DFT (r2SCAN) predicts that Ta8SeS (Cm, monoclinic) has a density of 14.24 g/cm³, an energy above competing phases of 76 meV/atom, a cohesive energy of 7.22 eV/atom and a states at Fermi level of 0.73 per eV per atom. DFT (PBEsol) predicts that L12 Pd3Pb has a density of 13.29 g/cm³, an energy above competing phases of -70 meV/atom and a states at Fermi level of 0.20 per eV per atom. In the lab, it shows a density of 13.32 g/cm³ (zvyagintsevite). DFT (r2SCAN) gives Ta18Nb8HgBi4 (P4/mmm, tetragonal) a density of 12.98 g/cm³, an energy above competing phases of 34 meV/atom, a cohesive energy of 6.59 eV/atom and a states at Fermi level of 1.08 per eV per atom. DFT (r2SCAN) predicts that Rb2Sc12Ge3S12 (C2/m, monoclinic) has a density of 3.46 g/cm³, an energy above competing phases of 3 meV/atom, a cohesive energy of 5.22 eV/atom and a states at Fermi level of 0.14 per eV per atom. DFT (r2SCAN) predicts that Cu3Au-type TiIr3 has a density of 18.17 g/cm³, an energy above competing phases of -109 meV/atom, a cohesive energy of 7.27 eV/atom and a states at Fermi level of 0.67 per eV per atom. DFT (PBEsol) gives Ac49Ru (R-3m) a density of 9.06 g/cm³, an energy above competing phases of 69 meV/atom and a states at Fermi level of 1.78 per eV per atom. r²SCAN+rVV10 predicts that MgIn2AlSb3Te (P1, triclinic) has a density of 4.86 g/cm³ and a cohesive energy of 3.05 eV/atom. DFT (r2SCAN) gives CeAl4 (Imma, orthorhombic) a density of 4.12 g/cm³, an energy above competing phases of 18 meV/atom, a cohesive energy of 4.02 eV/atom and a states at Fermi level of 0.45 per eV per atom. Measurements on CeAl4 (tetragonal, I4/mmm) find a density of 4.253 g/cm³ (X-ray density). r²SCAN+rVV10 predicts that HgIn4Te3 (P2/c) has a density of 7.40 g/cm³, an energy above competing phases of 42 meV/atom, a cohesive energy of 2.65 eV/atom and a states at Fermi level of 0.31 per eV per atom. r²SCAN+rVV10 gives AlB2-type YB2 a density of 5.06 g/cm³, a cohesive energy of 6.30 eV/atom and a states at Fermi level of 0.285 per eV per atom. Experimentally, it has a density of 5.05 g/cm³ (AlB2 type, calculated from lattice parameters). DFT (r2SCAN) gives Ba4CuScHf2O9Te (P4/nmm, tetragonal) a density of 7.16 g/cm³ and a cohesive energy of 6.32 eV/atom. DFT (r2SCAN) predicts that ZrTaGa4 (Pmma) has a density of 9.09 g/cm³, a cohesive energy of 4.56 eV/atom and a states at Fermi level of 0.32 per eV per atom. DFT (r2SCAN) gives L12 ScIr3 (Pm-3m) a density of 17.17 g/cm³, an energy above competing phases of 7 meV/atom, a cohesive energy of 6.99 eV/atom and a states at Fermi level of 1.07 per eV per atom. DFT (r2SCAN) gives MgCu3 (Pm-3m) a density of 6.90 g/cm³, an energy above competing phases of 71 meV/atom, a cohesive energy of 3.37 eV/atom and a states at Fermi level of 0.30 per eV per atom. rev-vdW-DF2 gives BaH2S4 (P21) a density of 3.07 g/cm³ and an energy above competing phases of 49 meV/atom. r²SCAN+rVV10 gives CdSe2O5 (P21/c, monoclinic) a density of 4.83 g/cm³, an energy above competing phases of 56 meV/atom and a cohesive energy of 3.58 eV/atom. DFT (r2SCAN) gives SrY11Zn2Se10 (P4/nmm) a density of 5.58 g/cm³, an energy above competing phases of 36 meV/atom, a cohesive energy of 4.92 eV/atom and a states at Fermi level of 0.39 per eV per atom. DFT (r2SCAN) gives BaPdSnS4 (I4/mcm) a density of 4.26 g/cm³, an energy above competing phases of -5 meV/atom and a cohesive energy of 4.12 eV/atom. DFT (r2SCAN) predicts that WMoGa2B2 (Pmmn, orthorhombic) has a density of 10.52 g/cm³, an energy above competing phases of 86 meV/atom, a cohesive energy of 5.51 eV/atom and a states at Fermi level of 0.21 per eV per atom. DFT (r2SCAN) predicts that Cu3Ta7O19 (P63/m, hexagonal) has a density of 8.61 g/cm³ and a cohesive energy of 6.86 eV/atom. vdW-DF3-opt2 predicts that 3R-TaS2 (R3m) has a density of 7.07 g/cm³, an energy above competing phases of -3 meV/atom and a states at Fermi level of 0.79 per eV per atom. As measured, TaS2 (hexagonal, P63/mmc) has a density of 6.86 g/cm³. DFT (r2SCAN) gives Ca3CuGa2P3S (R3m) a density of 3.60 g/cm³, an energy above competing phases of 12 meV/atom and a cohesive energy of 4.08 eV/atom. DFT (r2SCAN) predicts that Zn2TiSnN4 (Pmn21, orthorhombic) has a density of 5.78 g/cm³, an energy above competing phases of 14 meV/atom and a cohesive energy of 4.32 eV/atom. DFT (r2SCAN) gives Hf4Sn2N3 (P-6m2, hexagonal) a density of 11.76 g/cm³, an energy above competing phases of 140 meV/atom, a cohesive energy of 6.38 eV/atom and a states at Fermi level of 0.26 per eV per atom.